When a (3 2 0)-oriented Rh surface (space group Fm-3m) (stepped surface with (110) terraces, unreconstructed) is calculated with DFT-PBEsol (remark: not checked against measurements), the surface energy γ is 3.00 J/m^2.

When SiH2I2* → SiHI2* + H* on Co/Si-terminated CoSi(100) with 1.9 (EtCp) per nm² already adsorbed (periodic surface cell of 1.56 square nanometres) is calculated with RPBE//rev-vdW-DF2 (remark: not checked against measurements; it may split as it lands), the reaction energy relative to isolated adsorbed species, without coadsorbate interactions is 0.05 eV.

When an ordered monolayer of the amine C4H11N (R-NH2 → RNH2*, R = butyl) on adsorbate-free θ-phase TaN(0001) with Ta as the top layer is calculated with optB88-vdW on rev-vdW-DF2 geometries (remark: not checked against measurements; the uncoated surface has a lower, rebuilt form; a small difference, which magnifies errors), the reaction energy ΔEr per molecule inserted into the monolayer (from 3.84 to 4.48 molecules/nm², negative if downhill) is -1.4 eV and the reaction energy ΔEr per molecule inserted into the monolayer (from 4.48 to 5.38 molecules/nm², negative if downhill) is -1.0 eV.

We ran RPBE on r2SCAN+rVV10 geometries on Mo (single atom) / free-standing pristine 1L 1T-PtS2 (remark: the same calculation in r2SCAN+rVV10 missed its lab check; at its deepest site the atom has taken the place of one Pt, which it pushed off) and found that its −ΔE_ads at the most stable site, relative to the free atom is 3.89 eV.

We ran r2SCAN+rVV10 on a bilayer of PtSSe (Se-Pt-S from the bottom) on GaS in AbbA BcA stacking (sites lettered from the bottom, anions in capitals, strained to a common lattice) (remark: not checked against measurements) and found that its perpendicular distance between facing atomic planes of neighbouring layers is 3.220 Å, its electrostatic potential jump from the vacuum below to the vacuum above is -864.1 mV, its interlayer shear mode (SM) frequency for rigid layers is 14.6 cm⁻¹, its layer-breathing phonon frequency with the layers treated as rigid is 26.5 cm⁻¹ and its interlayer charge transfer (electrons moved from the lower to the upper layer) is 3.62 ×10¹² cm⁻².

When an O atom (bonded to 1 H at 0.98 Å, 2 Hf at 2.19 to 2.48 Å and 1 Zr at 2.32 Å; bonded to the added H; 2.1 Å into the amorphous Hf0.5Zr0.5O2 from the SiO2/Hf0.5Zr0.5O2 interface nearest the channel's lower face) at interstitial H (charge +1; 1.4 Å into the amorphous Hf0.5Zr0.5O2 from the SiO2/Hf0.5Zr0.5O2 interface nearest the channel's lower face) in a stack of Hf0.5Zr0.5O2/SiO2 (IL)/Si(001) is calculated with PBEsol ΔSCF on HSE06 geometries (remark: atoms' shifts narrowly missed their lab check; one small model of the interface; a final state kept from drawing electrons into an empty level; without the defect, a final state kept from drawing electrons into an empty level), the O 1s core-level shift (CLS) referenced to the same atom in the defect-free cell is 1.70 eV, the initial-state term of ΔEB(O 1s) relative to the same atom in the defect-free model is 0.88 eV and the core-hole screening contribution to the O 1s shift with respect to the same atom in the absence of the defect is 0.82 eV.

We ran RPBE on rescaled r2SCAN geometries on a freestanding 0.71-nm-thick (0001)-oriented thin film of WC (space group P-6m2) (5-atomic-layer slab, W termination on both surfaces, ordered H overlayer adsorbed on the upper one at a coverage of 6.8 atoms/nm², 300 K, current ∥ [1-100]) (remark: not checked against measurements) and found that its ballistic Landauer conductance per unit width at μ − EF = -0.2 eV is 5.33 G₀/nm, its ballistic Landauer conductance per unit width at μ − EF = -0.1 eV is 5.96 G₀/nm, its ballistic Landauer conductance per unit width at μ − EF = +0.1 eV is 6.17 G₀/nm and its ballistic Landauer conductance per unit width at μ − EF = +0.2 eV is 5.56 G₀/nm.

We ran HSE06-D3(BJ)//r2SCAN+rVV10 on the etch step (*NH)2(*O)SiF + HF(g) + HF(g) → (*NH)2SiF2 + *OH + HF(g) (HF breaking the Si-O back bond, with a second HF as the proton's relay; NH in place of two of the site's O neighbours) on hydroxylated (101) face of α-cristobalite (SiO2) bearing 4.9 Q³ silanols per nm² (lateral cell size: 1.63 nm²) (remark: r2SCAN+rVV10 missed its lab check on barriers; a higher saddle may lie on the way; the saddle covers only a later part of the step; the saddle covers only part of the step) and found that its activation energy of the reverse reaction starting from the adsorbed products is 1.25 eV.